DFT results

When CaYAl (P6_3/mmc, no. 194) is calculated with r2SCAN, the plasma frequency is 1.60 eV, the √⟨v_F²⟩ is 3.54 ×10⁵ m/s, the λ × ρ0 is 73.2 ×10⁻¹⁶ Ω m², the minimum plasma frequency is 1.41 eV, the maximum plasma frequency is 1.93 eV and the electrical resistivity times electron mean free path (ρ·λ) for transport along the best axis is 51.3 ×10⁻¹⁶ Ω m².

When MgNbRuRh (F-43m, no. 216) is calculated with r2SCAN, the plasma frequency is 1.78 eV, the √⟨v_F²⟩ is 4.10 ×10⁵ m/s and the λ × ρ0 is 68.2 ×10⁻¹⁶ Ω m².

When PtZn4 (I4/m, no. 87) is calculated with r2SCAN, the plasma frequency is 6.61 eV, the √⟨v_F²⟩ is 10.6 ×10⁵ m/s, the λ × ρ0 is 12.5 ×10⁻¹⁶ Ω m², the minimum plasma frequency is 6.36 eV, the maximum plasma frequency is 6.73 eV and the electrical resistivity times electron mean free path (ρ·λ) for transport along the best axis is 12.1 ×10⁻¹⁶ Ω m².

We ran r2SCAN on Ti4Ni15Sb (P4/mmm, no. 123) and found that its plasma frequency is 1.81 eV, its √⟨v_F²⟩ is 2.06 ×10⁵ m/s, its λ × ρ0 is 38.0 ×10⁻¹⁶ Ω m², its minimum plasma frequency is 0.50 eV, its maximum plasma frequency is 2.19 eV and its electrical resistivity times electron mean free path (ρ·λ) for transport along the best axis is 26.2 ×10⁻¹⁶ Ω m².

When hcp Ho (P6_3/mmc, no. 194) is calculated with r2SCAN, the plasma frequency is 3.38 eV, the √⟨v_F²⟩ is 4.05 ×10⁵ m/s, the λ × ρ0 is 17.8 ×10⁻¹⁶ Ω m², the minimum plasma frequency is 3.15 eV, the maximum plasma frequency is 3.81 eV and the electrical resistivity times electron mean free path (ρ·λ) for transport along the best axis is 15.0 ×10⁻¹⁶ Ω m².

When Mn5AuS8 (F-43m) is calculated with r2SCAN, the plasma frequency is 2.01 eV, the √⟨v_F²⟩ is 2.47 ×10⁵ m/s, the λ × ρ0 is 34.5 ×10⁻¹⁶ Ω m² and the transport spin polarization Pt is 100 %.

We ran r2SCAN on La3AgAl3 (C2/m, no. 12) and found that its plasma frequency is 2.28 eV, its √⟨v_F²⟩ is 2.87 ×10⁵ m/s, its λ × ρ0 is 30.0 ×10⁻¹⁶ Ω m², its minimum plasma frequency is 2.08 eV, its maximum plasma frequency is 2.61 eV and its electrical resistivity times electron mean free path (ρ·λ) for transport along the best axis is 25.8 ×10⁻¹⁶ Ω m².

When DyRhBi (P-62m, no. 189) is calculated with r2SCAN, the plasma frequency is 2.27 eV, the √⟨v_F²⟩ is 2.92 ×10⁵ m/s, the λ × ρ0 is 30.9 ×10⁻¹⁶ Ω m², the minimum plasma frequency is 2.00 eV, the maximum plasma frequency is 2.73 eV and the electrical resistivity times electron mean free path (ρ·λ) for transport along the best axis is 21.3 ×10⁻¹⁶ Ω m².

We ran r2SCAN on Ir3Ge2 (Cmcm, no. 63) and found that its plasma frequency is 3.64 eV, its √⟨v_F²⟩ is 5.04 ×10⁵ m/s, its λ × ρ0 is 21.0 ×10⁻¹⁶ Ω m², its minimum plasma frequency is 2.06 eV, its maximum plasma frequency is 5.47 eV and its electrical resistivity times electron mean free path (ρ·λ) for transport along the best axis is 10.1 ×10⁻¹⁶ Ω m².

When CaY2Sn9 (P4/mmm, no. 123) is calculated with r2SCAN, the plasma frequency is 6.52 eV, the √⟨v_F²⟩ is 9.46 ×10⁵ m/s, the λ × ρ0 is 11.6 ×10⁻¹⁶ Ω m², the minimum plasma frequency is 6.40 eV, the maximum plasma frequency is 6.75 eV and the electrical resistivity times electron mean free path (ρ·λ) for transport along the best axis is 10.7 ×10⁻¹⁶ Ω m².

We ran r2SCAN on Sc6Fe2Si (Immm, no. 71) and found that its plasma frequency is 1.52 eV, its √⟨v_F²⟩ is 1.60 ×10⁵ m/s, its λ × ρ0 is 38.7 ×10⁻¹⁶ Ω m², its minimum plasma frequency is 1.15 eV, its maximum plasma frequency is 1.75 eV and its electrical resistivity times electron mean free path (ρ·λ) for transport along the best axis is 30.6 ×10⁻¹⁶ Ω m².

When Ac3Cu2CmO8 (P4mm, no. 99) is calculated with r²SCAN+U, the plasma frequency is 0.85 eV, the √⟨v_F²⟩ is 1.37 ×10⁵ m/s, the λ × ρ0 is 134 ×10⁻¹⁶ Ω m², the minimum plasma frequency is 0.02 eV, the maximum plasma frequency is 1.04 eV and the electrical resistivity times electron mean free path (ρ·λ) for transport along the best axis is 89.5 ×10⁻¹⁶ Ω m².

We ran r2SCAN on RhPdCu6 (P4/mmm, no. 123) and found that its plasma frequency is 5.26 eV, its √⟨v_F²⟩ is 4.56 ×10⁵ m/s, its λ × ρ0 is 9.36 ×10⁻¹⁶ Ω m², its minimum plasma frequency is 5.23 eV, its maximum plasma frequency is 5.33 eV and its electrical resistivity times electron mean free path (ρ·λ) for transport along the best axis is 8.93 ×10⁻¹⁶ Ω m².

When Ca3Ta3NbN8 (R-3m, no. 166) is calculated with r2SCAN, the plasma frequency is 3.69 eV, the √⟨v_F²⟩ is 5.58 ×10⁵ m/s, the λ × ρ0 is 20.7 ×10⁻¹⁶ Ω m², the minimum plasma frequency is 3.02 eV, the maximum plasma frequency is 3.99 eV and the electrical resistivity times electron mean free path (ρ·λ) for transport along the best axis is 18.3 ×10⁻¹⁶ Ω m².

When MgAu8Zn2 (C2/m) is calculated with r2SCAN, the plasma frequency is 6.56 eV, the √⟨v_F²⟩ is 10.9 ×10⁵ m/s, the λ × ρ0 is 13.1 ×10⁻¹⁶ Ω m², the minimum plasma frequency is 6.14 eV, the maximum plasma frequency is 7.02 eV and the electrical resistivity times electron mean free path (ρ·λ) for transport along the best axis is 11.8 ×10⁻¹⁶ Ω m².

We ran r2SCAN on Ba2NiSn6 (P-3m1) and found that its plasma frequency is 3.39 eV, its √⟨v_F²⟩ is 5.84 ×10⁵ m/s, its λ × ρ0 is 27.3 ×10⁻¹⁶ Ω m², its minimum plasma frequency is 3.29 eV, its maximum plasma frequency is 3.58 eV and its electrical resistivity times electron mean free path (ρ·λ) for transport along the best axis is 25.7 ×10⁻¹⁶ Ω m².

When Mg2Pd5Pt4 (P-1, no. 2) is calculated with r2SCAN, the plasma frequency is 2.89 eV, the √⟨v_F²⟩ is 2.20 ×10⁵ m/s, the λ × ρ0 is 15.0 ×10⁻¹⁶ Ω m², the minimum plasma frequency is 2.59 eV, the maximum plasma frequency is 3.16 eV and the electrical resistivity times electron mean free path (ρ·λ) for transport along the best axis is 12.4 ×10⁻¹⁶ Ω m².

When YPdPt2 (P4/mmm) is calculated with r2SCAN, the plasma frequency is 4.77 eV, the √⟨v_F²⟩ is 4.92 ×10⁵ m/s, the λ × ρ0 is 12.2 ×10⁻¹⁶ Ω m², the minimum plasma frequency is 4.28 eV, the maximum plasma frequency is 4.99 eV and the electrical resistivity times electron mean free path (ρ·λ) for transport along the best axis is 11.2 ×10⁻¹⁶ Ω m².

We ran r2SCAN on SrAu4In (F-43m, no. 216) and found that its plasma frequency is 4.94 eV, its √⟨v_F²⟩ is 6.12 ×10⁵ m/s and its λ × ρ0 is 13.4 ×10⁻¹⁶ Ω m².

When Sc6Pd5Ge (P2/m, no. 10) is calculated with r2SCAN, the plasma frequency is 4.00 eV, the √⟨v_F²⟩ is 4.39 ×10⁵ m/s, the λ × ρ0 is 14.7 ×10⁻¹⁶ Ω m², the minimum plasma frequency is 3.70 eV, the maximum plasma frequency is 4.27 eV and the electrical resistivity times electron mean free path (ρ·λ) for transport along the best axis is 13.1 ×10⁻¹⁶ Ω m².

When Ca3Pd (Pnma, no. 62) is calculated with r2SCAN, the plasma frequency is 2.66 eV, the √⟨v_F²⟩ is 3.84 ×10⁵ m/s, the λ × ρ0 is 28.6 ×10⁻¹⁶ Ω m², the minimum plasma frequency is 2.34 eV, the maximum plasma frequency is 2.85 eV and the electrical resistivity times electron mean free path (ρ·λ) for transport along the best axis is 25.0 ×10⁻¹⁶ Ω m².

We ran r2SCAN on Hf8Ti2FeSb5 (I422, no. 97) and found that its plasma frequency is 2.28 eV, its √⟨v_F²⟩ is 2.42 ×10⁵ m/s, its λ × ρ0 is 25.3 ×10⁻¹⁶ Ω m², its minimum plasma frequency is 1.63 eV, its maximum plasma frequency is 3.20 eV and its electrical resistivity times electron mean free path (ρ·λ) for transport along the best axis is 13.7 ×10⁻¹⁶ Ω m².

We ran r2SCAN on Sr5Ru2N6 (C2/c, no. 15) and found that its plasma frequency is 0.98 eV, its √⟨v_F²⟩ is 1.28 ×10⁵ m/s, its λ × ρ0 is 69.4 ×10⁻¹⁶ Ω m², its minimum plasma frequency is 0.88 eV, its maximum plasma frequency is 1.11 eV and its electrical resistivity times electron mean free path (ρ·λ) for transport along the best axis is 53.5 ×10⁻¹⁶ Ω m².

We ran r2SCAN on Ti2Nb3Sn2 (C2/m) and found that its plasma frequency is 2.56 eV, its √⟨v_F²⟩ is 2.44 ×10⁵ m/s, its λ × ρ0 is 21.0 ×10⁻¹⁶ Ω m², its minimum plasma frequency is 2.20 eV, its maximum plasma frequency is 2.94 eV and its electrical resistivity times electron mean free path (ρ·λ) for transport along the best axis is 16.4 ×10⁻¹⁶ Ω m².